First-principles data

Task: estimate the PBEsol result for ScRh2NiB in P4/mmm.
Answer: DOS near E_F (about ±0.4 eV) 0.167 states/eV per atom

Task: estimate the r2SCAN result for the point defect Se(Cl) in matlockite-type GdOCl (1 in 8).
Answer: total spin moment per cell 57 μ_B and highest spin magnetic moment among all atomic sites 6.923 μ_B

Task: estimate the r2SCAN+rVV10 result for CaPdGe in P21/c.
Answer: E_form -0.82 eV per atom

Q: What does HSE06+D3 give for a sheet of Sb2STe2 in Pm (1 layer)?
A: The electron effective mass is 0.14 m_e.

Task: estimate the v2-sregTM result for the (101) surface of Mg5Au4Ge in P4/mmm (9.5 Å film) (remark: doubtful).
Answer: DOS near E_F (about ±0.2 eV) 0.291 states/eV per atom

Q: What does HSE06 give for a thin film exposing the (001) face of RhNbO4 (about 13 Å thick (on the ordered crystal's own axes), with Se for the outermost O)?
A: The electron affinity χ is 5.01 eV.

Q: What does PBEsol give for an AlBP2(100) slab in Pmn21 (12.1 Å film)?
A: The ionization energy is 5.22 eV.

Q: What does mBEEF give for a PdTe(11-20) slab in R3m (22.1 Å film)?
A: The DOS near E_F (about ±0.2 eV) is 0.392 states/eV per atom.

Task: estimate the r2SCAN result for a neutral Y vacancy in YRh3Cu2 in P6/mmm (36-atom cell).
Answer: mean radial displacement of the defect's first coordination shell (positive outward) -0.049 Å and max. displacement of host atoms 0.231 Å

Task: estimate the PBE0 result for the point defect Ge(i)^{0} in Ag2FeGeSe4 in Pmn21 (32-atom cell) (remark: doubtful).
Answer: calculated largest eigenvalue gap in the neighborhood of the Fermi level 0.224 eV, calculated HOMO-LUMO gap 0.000 eV, total spin moment per cell 0.500 μ_B and highest spin magnetic moment among all atomic sites 3.431 μ_B

Q: What does HSE06 give for a neutral Ti vacancy in Mg2Ti3AlS8 in R-3m (28-atom cell)?
A: The DOS near E_F (about ±0.4 eV) is 0.025 states/eV per atom, the spin polarization P close to the Fermi level is 16.03 %, the total spin moment per cell is 2 μ_B and the highest spin magnetic moment among all atomic sites is 0.829 μ_B.

Q: What does PBEsol give for a ZrTa2C3(001) slab in I4/mmm (6.8 Å film)?
A: The specific surface energy is 1.88 J m⁻².

Task: estimate the PBEsol result for the point defect H(i)^{0} in Ba2CuO4 in I4/mmm (35-atom cell) (remark: doubtful: the average over energy may be far from the value at the Fermi level itself, and can even change the other way).
Answer: DOS near E_F (about ±0.4 eV) 0.496 states/eV per atom

Q: What does HSE06 give for LaGaAl3 in I4mm?
A: The DOS near E_F (about ±0.4 eV) is 0.400 states/eV per atom.

Q: What does r2SCAN+D3(BJ)-ATM give for the point defect Ag(Zn) in Ca3Pt7Zn2 in C2/m (1 in 6)?
A: The DOS near E_F (about ±0.4 eV) is 0.479 states/eV per atom.

Task: estimate the HISS result for a Ti3Se4(110) slab in C2/m (10.0 Å film) (remark: doubtful: it includes the strain energy of another functional's geometry).
Answer: specific surface energy 0.58 J m⁻²

Q: What does PBEsol give for the point defect O(i)^{0} in Nb3Pd2 in I4/mmm (25-atom cell)?
A: The DOS near E_F (about ±0.4 eV) is 0.709 states/eV per atom.

Q: What does r2SCAN give for the point defect Fe(Al) (site 2 of 2) in Co4GaAl3 in Pmmm (1 in 12) (remark: doubtful)?
A: The substitution energy is 0.64 eV.

Task: estimate the PBEsol result for a VPd5Au2(100) slab in I4/mmm (3.9 Å film).
Answer: DOS near E_F (about ±0.2 eV) 1.005 states/eV per atom

Task: estimate the PET-OMat-S (machine-learned potential) result for the point defect Ta(Y) (14-fold site) in Y6NiIn2 in P-62m (1 in 18).
Answer: substitution energy 1.26 eV

Q: What does HSE06 give for a neutral Cu vacancy (next to 3 As) in Ca2Cu2AsSb in P-6m2 (24-atom cell)?
A: The DOS near E_F (about ±0.4 eV) is 0.119 states/eV per atom.

Q: What does PBEsol give for the (100) surface of Nb3MoCN2 in Immm (10.9 Å film)?
A: The specific surface energy is 1.86 J m⁻².

Task: estimate the r2SCAN result for the point defect Ge(Co) in MnCo2Sn in Fm-3m (1 in 16).
Answer: DOS near E_F (about ±0.4 eV) 0.367 states/eV per atom, spin polarization P close to the Fermi level 15.40 %, total spin moment per cell 45.1 μ_B and highest spin magnetic moment among all atomic sites 3.598 μ_B

Q: What does PET-OMat-S (machine-learned potential) give for Y4ZnAl in P4/mmm?
A: The atomic volume is 26.7 Å³/atom.